tetragonal Sr2IrAu3Sn4 (P-4m2) by r2SCAN -> electric field gradient Vzz at Ir -3.15 ×10²¹ V/m², Ir-site field-gradient asymmetry parameter 0.00
Ti4NiAu (P4/mmm) by r2SCAN -> electric field gradient Vzz at Au -17.4 ×10²¹ V/m², Au-site field-gradient asymmetry parameter 0.00